First-principles data

Crystal; Space group; Method; min. optical phonon freq. at Γ (DFT-r2SCAN, neg. if imag.) [cm⁻¹]; ω_max(Γ) (r2SCAN, no LO-TO splitting) [cm⁻¹]; Lowest wavenumber of the cell-doubling phonons calculated with r2SCAN (negative if imaginary) [cm⁻¹]; Frequency of the most unstable phonon mode from r2SCAN (negative, or 0 if all modes are stable) [cm⁻¹]; Highest phonon frequency calculated with r2SCAN [cm⁻¹]; avg. phonon freq. (DFT, r2SCAN) [cm⁻¹]
Ca4TlPb3; Im-3m; r2SCAN, harmonic; 36; 179; 14; 0; 179; 95